Simulation summary

amorphous InGaZnO4 of low density (4.75 g/cm³), Zn atom (bonded to 4 O at 1.89 to 2.09 Å), defect-free, quenched sample 1
functional: r2SCAN meta-GGA
remark: such values missed their lab check; a learned potential made the glass
quadrupole coupling C_Q of ⁶⁷Zn: 26.1 MHz
field-gradient asymmetry η: 0.58

H3PO4-promoted aqueous-phase hydrolysis of the Si-N linkage in the Si(CH3)3-NHSiH3 cluster representing SiCN, adduct-free direct pathway, 1 M etchant, 3 added explicit waters
functional: ωB97M-V/SMD//B3LYP-D4
remark: this method missed its lab check; ωB97M-V's Si-N barriers are far below those from measured etch rates
gas-phase electronic part of the Gibbs energy barrier at 25 °C: 29.0 kJ/mol
continuum solvation part of the Gibbs energy barrier at 25 °C: -40.0 kJ/mol
zero-point part of the Gibbs energy barrier at 25 °C: 5.0 kJ/mol
thermal enthalpy part of the Gibbs energy barrier at 25 °C: 0.9 kJ/mol
entropic (-TΔS) part of the Gibbs energy barrier at 25 °C: 53.1 kJ/mol

H atom transfer from adsorbed C2H4 to the Si-terminated CoSi2(111) surface, leaving CH2CH*
functional: harmonic transition-state theory on RPBE//rev-vdW-DF2
log10 of the forward rate constant in s⁻¹ (200 °C): 4.0
log10 of the forward rate constant in s⁻¹ (300 °C): 5.5
log10 of the forward rate constant in s⁻¹ (400 °C): 6.6
log10 of the backward rate constant in s⁻¹ (300 °C, per site at unit coverages): 3.6
log10 of the reaction probability per collision from the gas (300 °C): -11.0

the reaction cyclo[SiSiSi]* → SiSiSi* on Mo(321)
functional: harmonic transition-state theory on r2SCAN+rVV10//rev-vdW-DF2
remark: the same calculation in rev-vdW-DF2 missed its lab check on barriers; an adsorbate's atoms are at most weakly bonded to each other; the saddle has no imaginary mode on a rigid slab
log10 of the forward rate constant in s⁻¹ (200 °C): 11.1
log10 of the forward rate constant in s⁻¹ (300 °C): 11.3
log10 of the forward rate constant in s⁻¹ (400 °C): 11.5
log10 of the backward rate constant in s⁻¹ (300 °C): -3.2

gas-phase reaction Ge(OEt)4 + H2S → Ge(OEt)3(SH) + EtOH
functional: transition-state theory on ωB97M-V//PBE0-D3(BJ)
remark: not checked against measurements; the barrier from the reactants' complex may be much higher
log10 of the rate per molecule in s⁻¹ under 100 Pa of the co-reactant (200 °C): -6.6
log10 of the rate per molecule in s⁻¹ under 100 Pa of the co-reactant (300 °C): -5.1
log10 of the rate per molecule in s⁻¹ under 100 Pa of the co-reactant (400 °C): -4.0

atomic O adsorbed on amorphous SiO2 with 2.1 OSiMe3 and 2.1 OH per nm², areal density of adsorbates: 0.69 nm⁻²
functional: r2SCAN+rVV10
remark: distant slab atoms move, so it may depend on the cell's size; one small patch, and a learned potential made the glass; the surface is metastable, as it has a lower form; at best metastable, as a reacted form is lower in r2SCAN+rVV10; a bond of the surface opens
net Bader charge on the adsorbate: -0.83 e
vacuum level shift on adsorption: -0.03 eV
magnitude of the adsorbate's Hirshfeld spin moment: 0.00 μB

bare ruthenium(0001), tetrakis(dimethylamido)hafnium adsorbed on a full inhibitor layer of diethyl sulfide (bound by Et2S → C2H5S* + C2H5*; 2.5 per nm²), less one molecule per cell,, 1.57 nm² supercell
functional: transition-state theory on rev-vdW-DF2//r2SCAN+rVV10
remark: not checked against measurements; with estimated vibrations
Arrhenius activation energy of molecular desorption (250 °C): 0.91 eV
log10 of the rate constant of molecular desorption in s⁻¹ (150 °C): 8.2
log10 of the rate constant of molecular desorption in s⁻¹ (250 °C): 10.3
log10 of the rate constant of molecular desorption in s⁻¹ (350 °C): 11.7

amorphous Si3N4, reaction Si-N + NH3 → Si-NH2 + H-N of one molecule with one Si-N bond, at one 1.74 Å bond picked as typical, with the attacked Si bonded to 4 N, and the leaving N to 3 Si at angles of 109° and 130° to the bond
functional: PBE0-D3(BJ) on r2SCAN+rVV10 geometries
remark: barely checked against measurements; a learned potential made the glass; probably about 0.2 eV too low, to judge by coupled cluster on molecules; the attacked bond doesn't fully break; a higher saddle may lie on the way
transition-state energy (relative to the free gas and the empty glass): 2.43 eV

m-zirconia, O vacancy defect, O site surrounded by 3 Zr atoms averaging 2.09 Å away, m_tot(q = +1) = 1 μB, m_tot(q = 0) = 0 μB, q = 0 not in its ground-state configuration
functional: HSE06 hybrid DFT
transition level above valence band (+1/0): 4.15 eV
transition level below conduction band (+1/0): 1.14 eV

reaction CuH* + H* → Cu* + H2* on Al-terminated θ-CuAl2(001)
functional: r2SCAN+rVV10//rev-vdW-DF2
remark: the same calculation in rev-vdW-DF2 missed its lab check; the saddle is only one stage's, and another may be higher; a lower minimum lies just before the saddle; DFT didn't follow the whole path
activation barrier from the separately adsorbed reactants: 0.52 eV

C2H4NO2⁻ binding to [Y(H2O)8]³⁺ in water to give [Y(C2H4NO2)(H2O)6]²⁺ with release of 2 H2O, ligand, in any protonation state: glycinate
functional: PBE0-D3(BJ)/SMD//B3LYP-D4 with no outer waters
remark: the same calculation in ωB97M-V/SMD missed its lab check; the method's mean absolute error on like measurements is 8.8 log units
log10 of the binding constant at 25 °C: 11.0

the aqueous cleavage of the B-O bond of [BF3-OH]⁻ by HF with H3O⁺, 3 further explicit waters, etchant at 1 mol/L, its parts already together, direct path with no adduct
functional: ωB97M-V/SMD//B3LYP-D4
remark: this method missed its lab check
Gibbs energy barrier at 25 °C (largest rise from the reactants or any minimum reached first): 75.2 kJ/mol
log10 of the Eyring rate per bond in s⁻¹ (25 °C, 1 mol/L of preassociated etchant): -0.4